BaGaGe (space group P6̄m2, no. 187)
functional: GGA-PBEsol
DOS near EF (about ±0.2 eV): 0.497 states/eV per atom
mean Fermi velocity ⟨vF⟩: 5.223 10⁵ m/s
direction-averaged Drude plasma frequency: 3.856 eV
Drude ħω_p (ab-plane component): 4.427 eV
ħω_p,c: 2.325 eV
direction-averaged ρλ: 19.55 10⁻¹⁶ Ω m²

ScTe (space group P4/nmm, no. 129)
functional: DFT-LDA
DOS near EF (about ±0.2 eV): 0.620 states/eV per atom
mean Fermi velocity ⟨vF⟩: 4.353 10⁵ m/s

1T-NbTe₂, -1.5% uniaxial strain along [1-100], other dimensions held
functional: SCAN
DOS near EF (about ±0.2 eV): 0.630 states/eV per atom
mean Fermi velocity ⟨vF⟩: 4.630 10⁵ m/s

ZrCoNiSi₂ (space group I4̄m2, no. 119)
functional: HISS
DOS near EF (about ±0.2 eV): 0.225 states/eV per atom
spin polarization P close to the Fermi level: 15.95 %
shear modulus (VRH average): 109.0 GPa
isotropic Young's modulus in the Voigt–Reuss–Hill (VRH) scheme: 271.2 GPa
C11: 300.9 GPa
C12: 102.0 GPa

V2Ni (space group Fmmm), -1% biaxial strain in the (010) plane
functional: r²SCAN
DOS near EF (about ±0.2 eV): 0.968 states/eV per atom
mean Fermi velocity ⟨vF⟩: 3.435 10⁵ m/s
strain-induced change in total energy: 2.093 meV atom⁻¹
mean biaxial stress (tension positive): -3.030 GPa

Ca₂IrRhN₂ (space group Pmmm, no. 47), on the lattice of Sr2IrRhN2
functional: r²SCAN+SOC
DOS near EF (about ±0.2 eV): 0.338 states/eV per atom

BaTiRuAs2 (space group I-4m2)
functional: SCAN
DOS near EF (about ±0.2 eV): 0.492 states/eV per atom

NbAu (space group Pmma, no. 51)
functional: HSE
DOS near EF (about ±0.2 eV): 0.558 states/eV per atom

HfAu2Al (space group P63/mmc)
functional: HSEsol
DOS near EF (about ±0.2 eV): 0.311 states/eV per atom

Y3C (space group Immm)
functional: r²SCAN
DOS near EF (about ±0.2 eV): 1.143 states/eV per atom
mean Fermi velocity ⟨vF⟩: 2.141 10⁵ m/s

WMoC2 (space group Pmm2)
functional: r²SCAN
DOS near EF (about ±0.2 eV): 0.174 states/eV per atom
mean Fermi velocity ⟨vF⟩: 5.105 10⁵ m/s

L10 NiFe (space group P4/mmm), +1% biaxial strain in the (110) plane
functional: LDA+SOC
DOS near EF (about ±0.2 eV): 0.732 states/eV per atom
largest on-site spin moment: 2.509 μ_B
largest single-atom μ_orb (magnitude): 0.057 μ_B
observed: unstrained Fe0.5Ni0.5 (alloy, Fm-3m): ordered moment 2.6 μB (for Fe, neutron diffraction and magnetometry)

MgSc₂C (space group R3̄m, no. 166)
functional: MS2
DOS near EF (about ±0.2 eV): 0.641 states/eV per atom
mean Fermi velocity ⟨vF⟩: 2.547 10⁵ m/s

L12 Pt₃Al, +0.8% biaxial strain in the (110) plane
functional: r²SCAN
DOS near EF (about ±0.2 eV): 0.659 states/eV per atom
mean Fermi velocity ⟨vF⟩: 3.997 10⁵ m/s
strain-induced change in total energy: 2.461 meV atom⁻¹
mean biaxial stress (tension positive): 3.321 GPa

Nb₂Co (space group I4/mcm, no. 140)
functional: HSE
DOS near EF (about ±0.2 eV): 0.610 states/eV per atom

Sc2GeSe (space group R-3m)
functional: r²SCAN+D3(BJ)+SOC
DOS near EF (about ±0.2 eV): 0.165 states/eV per atom
mean Fermi velocity ⟨vF⟩: 5.664 10⁵ m/s